Calculated properties

1. Ge3Si3N8 (space group P-6, #174), point defect v_{Ge} (q = 0), supercell size: 28 atoms, reference: pure elements: DFT (PBEsol) formation enthalpy 9.5 eV